{"formula": "W2S3Te", "sg": "Pmc21", "case": "-2.4% uniaxial strain along [100]", "xc": "PBE+D3(BJ)", "lattice constant a [Å]": 3.161, "lattice constant b [Å]": 5.591, "lattice constant c [Å]": 12.85, "density [g/cm³]": 8.650, "mean distance to the nearest neighbour [Å]": 2.454, "shortest distance from S to its first shell of neighbours [Å]": 2.397}
{"formula": "Sc2InGa3N6", "sg": "Pm", "case": "-1.5% biaxial strain in the (010) plane", "xc": "PBEsol", "calculated band gap [eV]": 0.46}
{"formula": "Sc3Al2N5 (scandium aluminum nitride)", "sg": "R-3m", "case": "(0001)-plane biaxial strain: -4.5%, cell clamped out of plane", "xc": "PBEsol", "mean distance to the nearest neighbour [Å]": 2.069, "shortest distance from Sc to its first shell of neighbours [Å]": 2.139, "longest distance from Sc to its first shell of neighbours [Å]": 2.140}
{"formula": "Nd2Ti2O5Se", "sg": "P4/mmm", "xc": "PBEsol", "net moment [μB per atom]": 0.74}